DFT results

Compound, Space group, Case, Method, Result
LiCuMgSnS4, Pc, -, HSE06, theoretical least direct gap 2.38 eV; density 3.29 g/cm³
TlHf4Zr2N7, R-3m, -, r2SCAN, formation energy -1.69 eV/atom
TiTaW2C4, R-3m, -, PBEsol, volume 10.4 Å³/atom
Hf3GaB3Bi2, P321, -, PBEsol, net magnetic moment 0.00 μB/atom
Ti9Be4C9, R-3m, -, r2SCAN, formation energy -0.83 eV/atom
Zn2GaO2N, Cmc21, -, HSE06, theoretical least direct gap 2.61 eV; theoretical band gap with spin-orbit coupling 2.60 eV; density 5.79 g/cm³; energy above competing phases 19 meV/atom
Ti2TaN3, Immm, (150) surface plane, r2SCAN, work function 2.79 eV
Ca2La3Si3, P63/mcm, -, r2SCAN+rVV10, volume 28.6 Å³/atom
Cs2PdTe2, Immm, -, r2SCAN+rVV10, theoretical least direct gap 1.52 eV
NaMgAl3TiSi2O12, C2, -, r2SCAN, mean surface energy of the equilibrium shape 0.63 J/m²; share of the equilibrium shape on its main form of face 72 %
Bi2Ge2O7, Fd-3m, -, r2SCAN, bulk modulus 199 GPa
Ta4Zn, P21/m, (001) surface plane, r2SCAN, surface energy 1.28 J/m2